Computed values

## BrCl$_2$Na$_3$ (P$\bar{3}$m1)
r2SCAN results
splitting of the top two valence bands: 0.00 eV